Calculated properties

Task: estimate the HSE06 result for Ga<sub>2</sub>InAl<sub>5</sub>Sb<sub>4</sub>As<sub>4</sub> (space group P1).
Answer: calculated bandgap 0.6 eV

Task: estimate the optB86b-vdW result for a sheet of CaZnAsCl (space group R-3m) (1 layer).
Answer: effective mass of electrons 0.09 m₀

Q: What does r2SCAN+SOC give for the (010) surface of K2PdS2 (space group Cmc21) (11.5 Å film)?
A: The EA is 2.7 eV.

Q: What does r2SCAN give for the point defect V<sub>Cd</sub><sup>×</sup> (site 4 of 6) in Cd<sub>3</sub>SeTe<sub>2</sub> (space group Cm) (36-atom cell)?
A: The average displacement of first-nearest-neighbor atoms away from the defect site is -0.173 Å and the maximum change in position of a host atom is 0.237 Å.

Q: What does PBEsol give for the (0 1 0) surface of MnCoY<sub>2</sub>O<sub>6</sub> (space group P2<sub>1</sub>/c) (11.1 Å film)?
A: The average DOS within approximately ±0.2 eV of the Fermi level is 0.291 states/eV per atom, the spin polarization near the Fermi level is -20.43 % and the highest spin moment of any atom is 2.949 μB.

Task: estimate the r2SCAN result for Heusler SnCuRh<sub>2</sub> (space group Fm-3m).
Answer: average DOS within approximately ±0.4 eV of the Fermi level 0.429 states/eV per atom

Task: estimate the r2SCAN result for the point defect Sb<sub>S</sub> (next to 3 Cd and 1 Hg) in HgCd<sub>5</sub>S<sub>2</sub>Se<sub>4</sub> (space group P3) (8.33% Sb).
Answer: a-axis lattice constant 7.431 Å, unit-cell edge length c 7.029 Å, average nearest-neighbor distance at the 4-coordinate dopant site 2.734 Å and atomic volume change ΔΩ/Ω<sub>0</sub> 0.888 %

Q: What does vdW-DF-cx give for the (11-20) surface of YCuS2 (space group P3m1) (3.9 Å film) (remark: doubtful: it includes the strain energy of another functional's geometry)?
A: The surface energy is 0.8 J/m^2.

Q: What does HSE06 give for AlPtSr<sub>2</sub> (space group R3m)?
A: The average DOS within approximately ±0.4 eV of the Fermi level is 0.671 states/eV per atom.

Q: What does optB88-vdW give for the point defect Sr<sub>Ca</sub> in Mg<sub>3</sub>Ca (space group P6<sub>3</sub>/mmc) (1 in 12)?
A: The average DOS within approximately ±0.4 eV of the Fermi level is 0.617 states/eV per atom.

Q: What does AM05 give for Zn<sub>4</sub>K<sub>2</sub>Cs<sub>2</sub>SbP<sub>3</sub> (space group Cm) (remark: doubtful: it includes the strain energy of another functional's geometry)?
A: The formation energy referenced to the P-3m1 phases of CsKZn<sub>2</sub>Sb<sub>2</sub> and CsKZn<sub>2</sub>P<sub>2</sub> is 25.92 meV per atom.

Task: estimate the AM05 result for the (1 1 0) surface of Al<sub>4</sub>NiSc (space group P2<sub>1</sub>/m) (11.4 Å film) (remark: doubtful: it includes the strain energy of another functional's geometry).
Answer: surface energy 1.9 J/m^2